1. Pb3HfNb2O9 (lead hafnium niobium oxide) in Cmmm: DFT (PBE) atomic volume 13.9 A^3/atom